First-principles data

r2SCAN predicts that CaAlCrO₄ (P2₁/m, #11) has a magnetic moment per atom of 0.00 μ_B/atom.

r2SCAN gives OsTaO6 (Fm-3m) a magnetic moment per atom of 0.00 μ_B/atom.

r2SCAN+U predicts that K₂Os₂O₉ (P1̄, #2) has a magnetic moment per atom of 0.00 μ_B/atom.

r2SCAN predicts that MgNiIr₅CdB₂ (Cmmm, #65) has a magnetic moment per atom of 0.00 μ_B/atom.

r2SCAN predicts that MgCd2MnTe4 (I-4) has a magnetic moment per atom of 0.00 μ_B/atom.

PBEsol predicts that Ba₂Mg₃Bi₃ (P6₃/mcm, #193) has a magnetic moment per atom of 0.00 μ_B/atom.

r2SCAN+rVV10 predicts that CuSi₂N₃ (Cmc2₁, #36) has a magnetic moment per atom of 0.00 μ_B/atom.

r2SCAN+rVV10 predicts that Hg2Mo3I7Br (P-1) has a magnetic moment per atom of 0.00 μ_B/atom.

r2SCAN gives TaW10Mo3As (P3m1) a magnetic moment per atom of 0.00 μ_B/atom.

r2SCAN+U predicts that ZnFe2O4 (P21/m) has a magnetic moment per atom of 0.00 μ_B/atom.

r2SCAN gives cubic perovskite lanthanum aluminum oxide a magnetic moment per atom of 0.00 μ_B/atom.

r2SCAN predicts that SrCaAlTaO6 (F-43m) has a magnetic moment per atom of 0.00 μ_B/atom.

r2SCAN gives Ba4PdPt3Si4 (R3) a magnetic moment per atom of 0.00 μ_B/atom.

r2SCAN gives Sc₃ThZrCN₄ (P2₁/m, #11) a magnetic moment per atom of 0.00 μ_B/atom.

r2SCAN+rVV10 predicts that K₂ScSbSe₄ (R3̄m, #166) has a magnetic moment per atom of 0.00 μ_B/atom.

r2SCAN predicts that MgCu₄P₂ (P4₂/mnm, #136) has a magnetic moment per atom of 0.00 μ_B/atom.

r2SCAN gives Si7C6 (P2221) a magnetic moment per atom of 0.00 μ_B/atom.

r2SCAN predicts that Ca2Ru2O7 (Fd-3m) has a magnetic moment per atom of 0.00 μ_B/atom.

HSE06 gives TiSn7O16 (Fmmm) a magnetic moment per atom of 0.00 μ_B/atom.

r2SCAN+rVV10 gives ordered HgTe₀.₇₅Se₀.₂₅ (Pmn2₁, #31) a magnetic moment per atom of 0.00 μ_B/atom.

r2SCAN+rVV10 gives V₃Te₄ (C2/m, #12) (remark: the magnetic order is undecided) a magnetic moment per atom of 0.00 μ_B/atom.

r2SCAN gives TiAgB (P3̄m1, #164) a magnetic moment per atom of 0.00 μ_B/atom.

r2SCAN predicts that BaSrSc₂Rh₄ (P4/mmm, #123) has a magnetic moment per atom of 0.00 μ_B/atom.

r2SCAN+U+rVV10 gives Li₂Ni₅O₆ (P3̄m1, #164) (remark: the magnetic order is undecided) a magnetic moment per atom of 0.00 μ_B/atom.